First-principles data

- B2PAs (space group R3m), +2.4% biaxial strain in the (10-10) plane: r2SCAN-L mean electron mass 0.32 m_e
- Ga4N2PAs (space group Pmm2): r2SCAN+D3(BJ) density of states within about 0.2 eV of the Fermi level 0.035 states/eV per atom
- Eu1 Si2 (space group I41/amd): WC calculated band gap 0.00 eV
- Cd1 Mn1 Ni2 (space group I4/mmm), on the lattice of MnCdAl2: HSE06 hybrid DFT density of states within about 0.4 eV of the Fermi level 0.301 states/eV per atom, largest spin moment on one atom 4.474 μB
- Cl1 F3 H2 Li6 (space group Cm): WC (remark: doubtful: it includes the strain energy of another functional's geometry) energy of formation -1.85 eV/atom
- Co4 La1 Na1 O8 (space group F-43m): rSCAN (remark: doubtful: it includes the strain energy of another functional's geometry) energy of formation -1.71 eV/atom
- Cd1 F6 Ir1 (space group R-3), on the lattice of HgIrF6: r2SCAN+D3(BJ) net moment 0.12 μB/atom
- CoNiPt2 (space group P-6m2): DFT (PBEsol) (remark: doubtful: two programs disagree under PBEsol) density of states within about 0.2 eV of the Fermi level 1.262 states/eV per atom
- Cd1 Mg1 Se1 Te1 (space group Pmn21), on the lattice of HgMgSeTe: HSE06 hybrid DFT calculated band gap 1.90 eV
- O2 Sr1 (space group Pa-3): HSE06+BSE binding energy of the lowest direct exciton 2.503 eV, energy of the lowest bright exciton 2.768 eV, refractive index at 589 nm with excitons 1.833
- Ge4 Se1 Sn2 Te5 (space group P3m1): HSE06 hybrid DFT calculated smallest direct gap 0.634 eV, hole mass (harmonic mean over directions) 0.370 m_e
- PdNi2SnIn6 (space group Pm): SevenNet-0 (machine-learned potential) (remark: doubtful: it relaxed to a cell whose proportions differ from the given one's by over 8%) shear modulus (Hill average) 9.71 GPa, Young's modulus (Hill average) 27.61 GPa, Poisson's ratio (Hill average) 0.422, longitudinal speed of sound in a polycrystal 3.006 km/s, transverse speed of sound in a polycrystal 1.104 km/s, elastic Debye temperature 134.2 K
- K4NaLiB2P4 (space group Cm), at 1 GPa: DFT-LDA volume 23.0 Å³/atom
- ScRh4In3 (space group R-3m): HSE06 hybrid DFT bulk modulus 169 GPa
- C10H2I2O2S2 (space group P21/c): optB88-vdW mean electron mass 2.88 m_e
- Sr4Al5Ga (space group Amm2): HSE06 hybrid DFT volume 30.1 Å³/atom
- Ba1 Bi1 O6 Rh1 (space group P-31c): BEEF-vdW (remark: doubtful: it includes the strain energy of another functional's geometry) energy of formation -1.32 eV/atom
- Hf2 S4 Se6 Sn3 (space group P3m1), +0.75% biaxial strain in the (0001) plane: TASK hole mass (harmonic mean over directions) 0.348 m_e
- Cr5 Ir1 (space group P4/mmm), at 4 GPa: DFT (PBEsol) (remark: doubtful) largest spin moment on one atom 0.291 μB
- Au1 Cd2 Zn3 (space group R-3m), +1% biaxial strain in the (0001) plane: SevenNet-l3i5 (machine-learned potential) energy relative to the unstrained cell 0.502 meV/atom, mean in-plane stress, positive in tension 0.450 GPa
- Bi1 Cs1 Na2 Se4 (space group I-42m): DFT (PBEsol) mean electron mass 0.64 m_e
- Fe1 Ni1 Pd1 Pt1 (space group P2/m): PBEsol+DMFT calculated band gap 0.00 eV
- S6 Sn1 Ta1 Ti1 (space group R3), -0.8% biaxial strain in the (0001) plane: HSE06+D3(BJ) volume 19.7 Å³/atom
- Au2 Cd1 Ge1 S4 (space group Pmn21), -1.6% biaxial strain in the (100) plane: PET-OMat-S (machine-learned potential) energy relative to the unstrained cell 1.175 meV/atom, mean in-plane stress, positive in tension -0.468 GPa
- Al1 In6 P5 Sb2 (space group R3m), +1.2% biaxial strain in the (0001) plane: DFT (PBEsol) volume 27.6 Å³/atom
- Ag2 Au9 Ni1 (space group C2/m): MACE-MPA-0 (machine-learned potential) bulk modulus 126 GPa
- Sc6WO12 (space group R-3), at 1.5 GPa: r2SCAN meta-GGA hole mass (harmonic mean over directions) 1.150 m_e
- Cu2 Ge1 S1 Te3 Zn1 (space group Aem2): HSE06 hybrid DFT calculated band gap 0.24 eV
- Hf2 Ni3 Si4 (space group P-3m1): N12 reflectance at 589 nm 54.41 %, refractive index at 589 nm 4.016, extinction coefficient at 589 nm 3.174, refractive index at 193 nm 1.416, extinction coefficient at 193 nm 2.634
- Rb2 Sb2 Se3 Te1 (space group P1): r2SCAN meta-GGA calculated band gap 1.54 eV
- AgIn6Sn (space group P4/mmm): r2SCAN meta-GGA density 7.624 g/cm³, mean distance to the nearest neighbour 3.196 Å, lattice constant a 4.520 Å, lattice constant c 9.758 Å, mean distance from the Sn site to its 12 nearest neighbours 3.364 Å
- Ni5 Pd1 Pt6 (space group Immm): PET-OMat-S (machine-learned potential) bulk modulus 210 GPa